Simulation summary

r²SCAN run on NaLiSi2O5·2H2O [C2/c] finished: B0 = 53 GPa
r²SCAN+rVV10 run on K2Li2PaSe4 [C2/m] finished: conduction-band effective mass along b = 2.6 m_e, electron effective mass at 6° from the c axis = 25 m_e
r²SCAN run on Ta2V3Co [R-3m] finished: Curie point temperature = 249 K, molecular-field ordering temperature = 304 K, Curie–Weiss temperature = 304 K, total magnon bandwidth W_mag = 133 meV
r²SCAN+rVV10 run on Na3Y3NpTe8 [R-3m] finished: m* of holes parallel to the (001) plane = 0.55 m_e, hole effective mass along the c axis = 3.3 m_e
r²SCAN run on ZrSn2 [P6222] finished: reflectivity at 450 nm = 53 %, reflectivity at 550 nm = 55 %, reflectivity at 633 nm = 56 %, reflectivity at 650 nm = 57 %
r²SCAN run on SrIr2Ga5 [Immm] finished: ρλ along the worst axis = 16.7 ×10⁻¹⁶ Ω m²
r²SCAN run on BaCu2Sb2 [I4/mmm] finished: occupation n_5p per Sb atom = 4.1, occupied Sb 5p band centre relative to EF = -3.04 eV
r²SCAN run on CaLaCuAl7 [P4mm] finished: nearest-neighbour bond length d(Cu–Al) = 2.40 angstrom, minimum Al–Al interatomic distance = 2.55 angstrom, nearest-neighbour bond length d(Ca–Al) = 3.20 angstrom, nearest-neighbour bond length d(La–Al) = 3.25 angstrom
r²SCAN run on Mg2NiAu8 [Immm] finished: magnesium electric field gradient (Vzz) = -1.43 ×10²¹ V/m², EFG asymmetry parameter η at the Mg site = 0.31, size of the Mg NMR quadrupolar coupling CQ = 6.88 MHz, Mg NQR frequency ν_NQR (highest line) = 2.03 MHz
r²SCAN run on UNi2SiC [Cmcm] finished: ⟨q_Bader⟩(U) = 1.81 e, ⟨q_Bader⟩(Ni) = -0.24 e, ⟨q_Bader⟩(Si) = 0.10 e, ⟨q_Bader⟩(C) = -1.42 e
r²SCAN run on Sr2ZnPtO6 [I4/m] finished: nearest-neighbour bond length d(Pt–O) = 1.95 angstrom, nearest-neighbour bond length d(Zn–O) = 2.03 angstrom, nearest-neighbour bond length d(Sr–O) = 2.57 angstrom
r²SCAN run on SrMg2Zn2In2 [R-3m] finished: occupation n_3d per Zn atom = 10, occupied Zn 3d band centre relative to EF = -7.64 eV, occupation n_5s per In atom = 1.6, occupied In 5s band centre relative to EF = -6.00 eV, occupation n_5p per In atom = 3.8, occupied In 5p band centre relative to EF = -2.23 eV
r²SCAN run on YCoGa [Pnma] finished: mean atoms-in-molecules (AIM) basin volume for Y = 15.9 Å³, mean atoms-in-molecules (AIM) basin volume for Co = 18.1 Å³, mean atoms-in-molecules (AIM) basin volume for Ga = 20.6 Å³
r²SCAN run on SrNi2Ga2 [Fddd] finished: formation energy = -0.41 eV per atom
r²SCAN run on NiIr [P4/mmm], Mössbauer signal from 193Ir nuclei finished: Ir IS vs. Ir metal = 0.61 mm/s
r²SCAN run on Mg6Al7 [R-3m] finished: imaginary part of the interband dielectric function at 0.5 eV = 205, imaginary part of the interband dielectric function at 0.75 eV = 104, imaginary part of the interband dielectric function at 1 eV = 78, imaginary part of the interband dielectric function at 1.25 eV = 58, imaginary part of the interband dielectric function at 1.5 eV = 42, imaginary part of the interband dielectric function at 2 eV = 20
r²SCAN+rVV10 run on KAlS2 [C2/c] finished: CBM effective mass = 0.35 m_e
r²SCAN+rVV10 run on CsVH2Br8 [P-1] finished: occupation n_5p per Cs atom = 6.0, VBM-referenced center of mass of the occupied Cs 5p partial DOS = -6.80 eV, occupation n_3d per V atom = 3.5, VBM-referenced center of mass of the occupied V 3d partial DOS = -2.90 eV, occupation n_1s per H atom = 0.6, VBM-referenced center of mass of the occupied H 1s partial DOS = -5.13 eV
r²SCAN+rVV10 run on Cs2Np2PuTe6 [C2/m] finished: occupation n_5f per Pu atom = 5.2, occupied Pu 5f band centre relative to EF = -1.42 eV, occupation n_5s per Te atom = 1.7, occupied Te 5s band centre relative to EF = -10.47 eV, occupation n_5p per Te atom = 4.5, occupied Te 5p band centre relative to EF = -1.99 eV
r²SCAN run on CsCl-type LuPd [Pm-3m] (remark: metallic, and in good metals electrons carry most of the heat) finished: K/G = 2.79, longitudinal sound velocity = 3.73 km/s, shear wave velocity = 1.84 km/s, mean sound velocity vm = 2.06 km/s, T_Debye = 226 K, κ_min = 0.56 W/m·K
r²SCAN+U run on CsPbNiF6 [P312] finished: electron mass m* in the basal (ab) plane = 2.3 m_e
r²SCAN run on LaNiCu [P-6m2] finished: atomic volume = 19.8 Å³/atom
r²SCAN run on Pd3Ag [Pmm2] finished: ⟨q_Bader⟩(Pd) = -0.05 e, ⟨q_Bader⟩(Ag) = 0.16 e
GW (G₀W₀@r²SCAN) run on K2SrCr2O8 [R-3m] finished: calculated electronic band gap = 5.49 eV
r²SCAN run on Y5PtAu2 [Pbam] finished: imaginary part of the interband dielectric function at 3 eV = 7.2, imaginary part of the interband dielectric function at 5 eV = 8.2
r²SCAN run on Y3Mg3Rh2Ga [P-62m] (remark: metallic, and in good metals electrons carry most of the heat) finished: K/G = 3.10, longitudinal sound velocity = 4.51 km/s, shear wave velocity = 2.14 km/s, mean sound velocity vm = 2.41 km/s, T_Debye = 259 K, κ_min = 0.64 W/m·K
r²SCAN+rVV10 run on ordered Cs3AgBr1.5Cl0.5 [C2/m] finished: mean atoms-in-molecules (AIM) basin volume for Cs = 42.2 Å³, mean atoms-in-molecules (AIM) basin volume for Ag = 54.5 Å³, mean atoms-in-molecules (AIM) basin volume for Br = 48.9 Å³, mean atoms-in-molecules (AIM) basin volume for Cl = 42.4 Å³
r²SCAN+U run on Co8O2(TeO6)(AsO4)2 [P2_1/c] finished: linear pressure coefficient of Eg = -7.4 meV/GPa, calculated volumetric deformation potential of the energy gap = 1.04 eV, calculated slope of the minimum direct gap vs. ln(V/V0) = 1.07 eV, d ln M/d ln V = 0.07, bulk modulus = 140 GPa
r²SCAN run on NpPuN3 [C2/m] finished: absolute value of the spin moment μS at the Np site (SOC included) = 1.62 μ_B, absolute value of the spin moment μS at the Pu site (SOC included) = 3.54 μ_B, absolute value of the spin moment μS at the N site (SOC included) = 0.19 μ_B, total ms (with SOC) = 5.73 μB per formula unit
r²SCAN run on YCuSn [P6_3/mmc] finished: ωp = 2.98 eV, root-mean-square Fermi velocity = 5.28 ×10⁵ m/s, λ × ρ0 = 31.5 ×10⁻¹⁶ Ω m², plasma frequency along the direction where it is lowest = 2.15 eV, ħω_p (max) = 3.32 eV, resistivity–mean free path product along the best axis = 26.4 ×10⁻¹⁶ Ω m²
r²SCAN run on Nd2Rh2In [P4/mbm] finished: atomic volume = 22.6 Å³/atom
r²SCAN run on SrAg5In7 [Imm2] finished: strontium electric field gradient (Vzz) = -0.55 ×10²¹ V/m², EFG asymmetry parameter η at the Sr site = 0.81, size of the Sr NMR quadrupolar coupling CQ = 4.05 MHz, Sr NQR frequency ν_NQR (highest line) = 0.638 MHz